{"compound": "product complex of the gas-phase protolysis NiCp2 + HBr → NiCpBr + CpH", "system": "2S+1 = 3", "method": "ωB97X-D3(BJ)", "entropy change from the isolated reactants at 298 K and 1 bar [J/(mol K)]": -107.9, "Hirshfeld fragment charge (first reactant) [e]": 0.29, "spin density summed over the first reactant's atoms": 1.89}
{"compound": "post-reaction complex of the ligand exchange RuCl₄ + AlI₃ → RuCl₃I + AlClI₂ in the gas phase", "system": "multiplicity = 1", "method": "ωB97X-D3(BJ)", "remark": "a ground state's spin is unsure; spin-contaminated", "entropy change from the isolated reactants at 298 K and 1 bar [J/(mol K)]": -172.1}
{"compound": "product complex of the gas-phase ligand exchange Mo(CH2CHCH2)Cp(CO)2 + TiCl4 → MoCpCl(CO)2 + Ti(CH2CHCH2)Cl3", "system": "multiplicity = 1", "method": "ωB97X-D3(BJ)", "entropy change from the isolated reactants at 298 K and 1 bar [J/(mol K)]": -165.5, "internuclear distance R(Mo–Cl) of the additional bond between the two reactant fragments [Å]": 2.53, "Mo-Cl Mayer bond order (extra bond between the reactants)": 0.53, "Hirshfeld fragment charge (first reactant) [e]": 0.31}
{"compound": "complex formed between Si(OCH₃)₃(CH₂CH₂CH₃) and Si(OH)(OSiH₃)₃ in the gas phase before they react to yield Si(OH)(OCH₃)₂(CH₂CH₂CH₃) and Si(OCH₃)(OSiH₃)₃", "system": "singlet; second reactant: a molecular model of a lone silanol; surface modeled: silica", "method": "ωB97X-D3(BJ)", "entropy change from the isolated reactants at 298 K and 1 bar [J/(mol K)]": -221.7, "Hirshfeld fragment charge (first reactant) [e]": 0.18}
{"compound": "gas-phase product complex of the ligand metathesis Cu(acac)2 + BCl₃ → Cu(acac)Cl + BCl₂OC(CH₃)(CHC(CH₃)(O))", "system": "doublet; acac: acetylacetonate", "method": "ωB97X-D3(BJ)", "entropy change from the isolated reactants at 298 K and 1 bar [J/(mol K)]": -168.3, "internuclear distance R(Cu–Cl) of the additional bond between the two reactant fragments [Å]": 2.48, "Cu-Cl Mayer bond order (extra bond between the reactants)": 0.37, "Hirshfeld fragment charge (first reactant) [e]": 0.55, "spin density summed over the first reactant's atoms": 0.88}
{"compound": "product complex for the gas-phase protonolysis reaction WH(O)₂Cl + H₂ → WH₂(O)₂ + HCl", "system": "multiplicity = 1", "method": "ωB97X-D3(BJ)", "entropy change from the isolated reactants at 298 K and 1 bar [J/(mol K)]": -104.6, "Hirshfeld fragment charge (first reactant) [e]": -0.06}
{"compound": "the product complex of the gas-phase protolysis PtF6 + CH3SH → Pt(CH3S)F5 + HF", "system": "triplet", "method": "ωB97X-D3(BJ)", "entropy change from the isolated reactants at 298 K and 1 bar [J/(mol K)]": -123.3, "internuclear distance R(F–S) of the additional bond between the two reactant fragments [Å]": 4.22, "F-S Mayer bond order (extra bond between the reactants)": 0.15, "Hirshfeld fragment charge (first reactant) [e]": -0.55, "spin density summed over the first reactant's atoms": 1.09}
{"compound": "post-reaction complex of the ligand exchange ReCl₅ + SiH₂I₂ → ReCl₄I + SiH₂ClI in the gas phase", "system": "2S+1 = 3", "method": "ωB97X-D3(BJ)", "entropy change from the isolated reactants at 298 K and 1 bar [J/(mol K)]": -146.6, "Hirshfeld fragment charge (first reactant) [e]": -0.18, "spin density summed over the first reactant's atoms": 1.99}